Simulation summary

Q: What does DFT (PBE) give for ordered NaIn$_{0.5}$Ga$_{0.5}$ [F-43m]?
A: The D(E) averaged from about 0.2 eV below to about 0.2 eV above E$_{F}$ is 0.260 states/eV per atom, the mean Fermi velocity ⟨v$_{F}$⟩ is 7.210 10⁵ m/s, the G$_{Hill}$ is 9.47 GPa, the isotropic Young's modulus in the Voigt–Reuss–Hill (VRH) scheme is 24.95 GPa, the C$_{11}$ is 29.95 GPa and the C$_{12}$ is 19.16 GPa.